First-principles data

With r²SCAN, we obtain for CsLi$_{2}$P [Pmmn] a theoretical density of 2.93 g/cm3, an energy above the lowest-energy combination of other phases of -12 meV per atom and a cohesion energy of 2.46 eV/atom. With r2SCAN+U, we obtain for CoHfF$_{6}$ [P2$_{1}$/c] a calculated lowest direct bandgap of 4.06 eV. Calculations on the (105) Re$_{2}$Al surface [I4/mmm] with r²SCAN yield a surface energy σ of 3.10 J/m2. With r2SCAN+rVV10, we obtain for BaZn(BF$_{4}$)F$_{3}$ [P2$_{1}$/m] a cell volume per atom of 12.6 A^3/atom. With HSE06, we obtain for KAuPb [P63/mmc] a theoretical density of 7.75 g/cm3 and an energy above the lowest-energy combination of other phases of 165 meV per atom. With r²SCAN, we obtain for ZnTi(BO$_{3}$)$_{2}$ [R$\bar{3}$] a cell volume per atom of 9.1 A^3/atom. Calculations on Co(IO3)2 [P21] with r²SCAN yield a magnetization M of 0.33 μB per atom. Calculations on Sr$_{3}$MgCoO$_{6}$ [R$\bar{3}$c] (u: 6.0, double counting: following, kelvin: 600) with PBEsol+DMFT at 600 K with U = 6 eV yield a proportion of states on the magnetic ions at the poorer edge of the DMFT band gap, defined as 0 if the gap is absent or set by a broad band of 77 %.